1. La2Ga3Ge4 (Cmce): DFT-r2SCAN colour CIELAB (L*) 84, colour CIELAB (a*) 0.00, colour CIELAB (b*) 0.00, colour CIELAB (C*) 0.00
2. CaRh2Ga2B (P4/mmm): DFT-r2SCAN colour CIELAB (L*) 69, colour CIELAB (a*) 3, colour CIELAB (b*) -3, colour CIELAB (C*) 4
3. RhBi2 intermetallic (No. 58): r2SCAN+rVV10 colour CIELAB (L*) 79, colour CIELAB (a*) -1, colour CIELAB (b*) -4, colour CIELAB (C*) 4
4. OsRuGd2P2O2 (No. 115): DFT-r2SCAN colour CIELAB (L*) 71, colour CIELAB (a*) 1, colour CIELAB (b*) 6, colour CIELAB (C*) 6
5. Ni2Cu3Zn2 intermetallic (No. 2): DFT-r2SCAN colour CIELAB (L*) 82, colour CIELAB (a*) 1, colour CIELAB (b*) 2, colour CIELAB (C*) 2
6. PdPt3 intermetallic (No. 139): DFT-r2SCAN colour CIELAB (L*) 90, colour CIELAB (a*) 0.00, colour CIELAB (b*) 4, colour CIELAB (C*) 4
7. Zr6PdIn intermetallic (No. 139): DFT-r2SCAN colour CIELAB (L*) 83, colour CIELAB (a*) -2, colour CIELAB (b*) 10, colour CIELAB (C*) 10
8. Sr2Rh intermetallic (No. 62): DFT-r2SCAN colour CIELAB (L*) 74, colour CIELAB (a*) 1, colour CIELAB (b*) -3, colour CIELAB (C*) 4